Simulation summary

With r²SCAN on HSE06 geometries, we obtain for an Y dopant on a Zr site adjacent to the O vacancy in baddeleyite (ZrO2) (charge 0, spin 1/2, on the O site with 3 Zr at a mean 2.09 Å, about C1 symmetry, nucleus: Zr with 7 O at 2.06 to 2.27 Å, 3.4 Å from the atom with the most spin) (remark: not checked against measurements) a quadrupole coupling eQVzz/h of ⁹¹Zr of -26.6 MHz.